formula & case & theory & remark & Bader charge of the reacting O atom at the transition state [e] & Bader charge of the reacting H atom at the transition state [e] & Bader charge of the reacting Hf atom at the transition state [e] & Bader charge of the reacting Cl atom at the transition state [e] \\
\hline
dried amorphous SiO$_{2}$ with 1.4 × 10¹⁴ free OH/cm² and strained, exposed surface Si & reaction O-H* + HfCl4 → O-HfCl3* + HCl at a full inhibitor layer of aniline (bound by aniline → C6H6N* + H*; 1.4 per nm²), less one molecule per cell,, 1.45 nm² cell & r2SCAN+rVV10 & one patch of a glass that a learned potential made; the slab has a lower form & -1.48 & 0.49 & 2.48 & -0.52 \\